First-principles data

Mo(110)/rock salt-structured NaCl(001) interface by r2SCAN+rVV10 (remark: this method failed a lab check: a work of adhesion's change between two substrates) -> work of separation 0.450 J/m², work of adhesion (at most twice the metal's surface energy) 0.453 J/m², contact angle 150 degrees
V(110)/1L-ZrS₂ junction by r2SCAN+rVV10 with HSE06 band edges (remark: the sheet didn't stay whole; this method failed a lab check: a barrier's change between two contacts, against spectra) -> electron barrier 0.664 eV, hole barrier 1.32 eV
tetragonal CsAuCl₃(112) on top of rhombohedral GeTe(11-20) by r2SCAN+rVV10 -> work of separation 0.465 J/m², shortest distance across 2.29 Å, interface dipole 0.599 eV
interface of Al₀.₅₆₂₅Ga₀.₄₃₇₅N with In₀.₁₈₇₅Al₀.₈₁₂₅N, coherently strained to (0001)-oriented GaN by HSE06 + SOC -> electron barrier from the first layer into the second -0.375 eV, theoretical first layer's gap 4.22 eV